TaZn7 (Fm-3m) was studied in OFR2, where its cell volume per atom equals 14.6 Å3/atom.
AsSbSe₄ (P1̄) was studied in PET-OMAD-S+D3(BJ) (machine-learned potential), where its E_f equals -0.12 eV/atom.
Within DFT (r2SCAN), Cs₂Cu₂HfSe₄ (P1) is found to have an E_f of -1.07 eV/atom.
Cu₃KRb₂Sb₂ (R3̄m) was studied in DFT (r2SCAN), where its E_f equals -0.27 eV/atom.